DFT results

At the rev-vdW-DF2 level, an ordered monolayer of the phosphonic acid C10H6F17O3P (R-PO(OH)2 → RPO3H* + ½ H2, R = 1H,1H,2H,2H-perfluorodecyl) on unmodified copper (111) (3.64 molecules per nm², 2 per cell) (remark: this kind of calculation missed its lab check; such tilts were far too large) shows an average angle between the molecular tails and the surface normal of 27 °.

According to rev-vdW-DF2, an ordered monolayer of the alkene C14H28 (Si-H* + R-CH=CH2 → Si-CH2CH2R*, R = dodecyl) on H-terminated Si(100)-(2×1) (one H per dimer atom) (3.38 molecules per nm², 2 per cell) (remark: this kind of calculation missed its lab check; such tilts were far too large) has an average angle between the molecular tails and the surface normal of 56 °.

At the rev-vdW-DF2 level, an ordered monolayer of the alcohol C4H10O (R-OH → RO* + ½ H2, R = butyl) on bare Ru(0001) (4.54 molecules per nm², 2 per cell) (remark: this kind of calculation missed its lab check; such tilts were far too large) shows an average angle between the molecular tails and the surface normal of 40 °.

At the rev-vdW-DF2 level, an ordered monolayer of the amine C6H7N (R-NH2 → RNH2*, R = phenyl) on bare (001)-oriented monoclinic HfO<sub>2</sub> surface (2.53 molecules per nm², 2 per cell) (remark: this kind of calculation missed its lab check; such tilts were far too large; includes a rearrangement of the surface) shows an average angle between the molecular tails and the surface normal of 38.5 °.

At the rev-vdW-DF2 level, an ordered monolayer of the phosphonic acid C12H24F3O3P (R-PO(OH)2 → RPO3H* + H*, R = 12,12,12-trifluorododecyl, H* on a surface anion) on Al<sub>2</sub>O<sub>3</sub>(0001) (α phase, clean surface) (3.83 molecules per nm², 3 per cell) (remark: this kind of calculation missed its lab check; such tilts were far too large; includes a rearrangement of the surface) shows an average angle between the molecular tails and the surface normal of 45.3 °.

According to rev-vdW-DF2, an ordered monolayer of the carboxylic acid C5H10O2 (R-COOH → RCOO* + H*, R = butyl, H* on a surface anion) on bare anatase TiO<sub>2</sub>(101) slab (3.45 molecules per nm², 2 per cell) (remark: this kind of calculation missed its lab check; such tilts were far too large) has an average angle between the molecular tails and the surface normal of 68.5 °.